Compound	System	Method	Average length of the bonds undergoing the stretching vibration [Å]
SiO₂(101) (α-cristobalite, 4.9 single silanols/nm²)	band of the Si-O stretch of OH bonded to Si (mixed with the bend of OH bonded to Si; motion of the slab's own bonds; 8 modes per cell) at the reacting site before the step O-H* + HfBr4 → O-HfBr3* + HBr, cell area 1.6 nm²	PBEsol	1.641